gas-phase reaction VOCl3 + H2O → VOCl2(OH) + HCl; ωB97M-V//PBE0-D3(BJ) (remark: not checked against measurements); reaction enthalpy ΔH$_r$ at T = 298 K: 0.5 kJ/mol; ΔG (298 K, 1 bar): 0.0 kJ/mol; ΔG (500 K, 1 bar): -1 kJ/mol; ΔG (700 K, 1 bar): -2 kJ/mol
H at the Σ13 (431)[$\bar{1}$11] symmetric tilt grain boundary in bcc Mo, 1.01 nm² per solute atom; r2SCAN meta-GGA (remark: only its sign was checked against measurements); Rice-Wang change in cleavage work per impurity atom (negative when embrittling), impurity left in place on cleavage: -0.65 eV; segregation-induced change in ideal work of fracture per unit area, solute staying at its as-cleaved site: -0.10 J/m2
CoSi [No. 198], free-standing (100) slab, 0.66 nm thick,, film of 12 atomic layers, two mixed Co/Si surfaces cut 0.87 Å above the underlying Co/Si layer, top surface covered with an ordered hydrogen adlayer of 5.2 atoms nm⁻²; r2SCAN meta-GGA (remark: magnetic here, unlike the bulk, perhaps spuriously); density of states at the Fermi energy per conductor atom: 0.244 states/(eV atom)
decomposition of SiH$_2$Br* into SiH$_2$* and Br* over the Mo/Si-terminated (110) facet of MoSi$_2$ in its tetragonal phase; rev-vdW-DF2; Si-Br bond length in the transition state (breaking bond): 3.52 Å; imaginary frequency of the transition state (magnitude, rigid slab): 18 cm-1; q$_{ads}$(TS), net Bader charge: -0.52 e; zero-point energy correction to the forward activation energy: -0.03 eV
bare AlN(10-10), O atom (bonded to Mo, and to Al of the surface) of intact adsorbed MoO2Cl2, coverage 1.08 per nm²; r2SCAN ΔSCF on r2SCAN+rVV10 geometries (remark: not checked against measurements; partly dissociated, with a bond stretched by over 18%; at best metastable, as a reacted form is lower; less sure, as electrons probably drifted into a level that the hole pulls down); O 1s core-level shift (CLS) from the line of O bound to Mo in gas-phase MoO$_2$Cl$_2$: -2.16 eV; final-state contribution to the O 1s core-level shift relative to O bonded to Mo in gas-phase MoO$_2$Cl$_2$: -1.42 eV
am-InGaZnO$_4$, O atom (bonded to 1 In, 1 Ga and 2 Zn; 3.97 Å from the defect) at an O vacancy holding one H (charge -1; as H on metal; the missing O was bonded to 2 Ga and 1 Zn; nearest metals Zn at 1.6 Å, Ga at 1.8 Å, Ga at 1.9 Å, Zn at 3.2 Å and In at 3.3 Å); HSE06 on r2SCAN geometries (remark: such values missed their lab check; a learned potential made the glass; it may ionize in a larger cell; metals trap two of the electrons, and in HSE06 such forms are almost never as stable as charge +1); oxygen-17 quadrupolar coupling C_Q: 2.98 MHz
Si dangling bond (three C back bonds) near the interface of SiO$_2$ with the polar faces of 4H-SiC, 0.8 Å into the 4H-SiC from interface 1, the Si face, (0001), of 4H-SiC against SiO2, total charge 0, reaction: Si• + HF → Si-F + H; HISS (remark: one path at one site in one model; the released atom ends up bonded, not free; more than one step, with one saddle converged; not checked against measurements); E$_a$,fwd: 1.38 eV; backward barrier: 3.29 eV
isolated P⁰–Te⁰ atom pair, lowest electronic state found, unrestricted calculation; scalar-relativistic r2SCAN; number of spin-up minus spin-down electrons with the atoms 0.7 Å apart: 1; number of spin-up minus spin-down electrons with the atoms 0.8 Å apart: 1; number of spin-up minus spin-down electrons with the atoms 0.9 Å apart: 1; number of spin-up minus spin-down electrons with the atoms 1 Å apart: 1; number of spin-up minus spin-down electrons with the atoms 1.1 Å apart: 1; number of spin-up minus spin-down electrons with the atoms 1.2 Å apart: 1
fluorine substituting for oxygen in amorphous indium zinc oxide with In:Zn = 1:2, O site initially coordinated by four In (2.11, 2.13, 2.26, 2.32 Å), Fermi level at the CBM, chemical potentials from ½F$_2$ and ½O$_2$; DD-PBE0 (remark: a learned potential made the glass; not checked against measurements; one site in one model; the ion has left its site, so it's more like an interstitial near a neutral vacancy; includes a lasting rearrangement of the glass); defect formation energy E^f[X^q] for q = -1: 0.01 eV
CF$_3$OH → CF$_3$O + H (gas phase), parent molecule: trifluoromethanol; ωB97M-V//ωB97X-D3(BJ) (remark: not checked against measurements); 0 K bond dissociation energy: 5.00 eV
gaseous MoCl4(NEt2), name: tetrachloro(diethylamido)molybdenum; ωB97M-V without VV10//ωB97X-D3(BJ); total dipole moment: 6.70 D
the gas-phase dissociative ionization e⁻ + SiMeI2 → SiI2 + CH3⁺ + 2 e⁻; ωB97M-V//ωB97X-D3(BJ) (remark: not checked against measurements); thermodynamic threshold (T = 0 K): 11.78 eV
alpha-quartz O$_2$Si [No. 154], B$_\text{Si}$-Na$_\text{i}$ associate, charge 0, C1 symmetry, local vibrational mode: the 2nd highest of 3, in a phonon gap; r2SCAN meta-GGA (remark: its lab check passed, but had no case like this); harm. freq.: 960 cm-1; harmonic wavenumber ν̃ after ¹¹B → ¹⁰B isotope substitution of the defect boron atom: 978 cm-1
a free-standing (101) film of 4 cation layers cut from polar orthorhombic (Pca21) HfO2, polar axis c, bare; r2SCAN on r2SCAN+rVV10 geometries (remark: not checked against measurements; includes the effect of the field from its faces' net charge); surface excess energy per unit area relative to the parent crystal, averaged over both sides: 1.946 J/m2; total energy relative to the bulk m-phase (P21/c): 1167.0 meV per cation
clean Cu(100), ordered monolayer of the carboxylic acid C12H24O2 (R-COOH → RCOO* + ½ H2, R = undecyl), molecular coverage 4.51 nm⁻², 2 per periodic cell; BEEF-vdW on rev-vdW-DF2 geometries (remark: this kind of calculation missed its lab check; such changes were mostly too negative); work function change upon coating: -0.57 eV
gas-phase abstraction Nb((CH3)3CN)(N(CH3)2)3 + H → Nb((CH3)3CN)(CH3NCH2)(N(CH3)2)2 + H2; ωB97X-D3(BJ); ΔS‡(298 K, 1 bar) relative to separated reactants on the doublet surface: -82.1 J/(mol K); zero-point energy of the doublet transition state relative to the separated reactants: -6.3 kJ/mol